DFT results

GaInSSe (space group #8), -2.25% (001) biaxial strain, out-of-plane dimension fixed; MACE-MPA-0+D3(BJ) (machine-learned potential); energy relative to the unstrained cell 10.23 meV/atom; mean in-plane stress, positive in tension -3.308 GPa
Co₈N (space group #225), under +1.5% shear between [001] and [110]; SevenNet-0 (machine-learned potential); energy relative to the unstrained cell 0.573 meV/atom; shear stress 1.171 GPa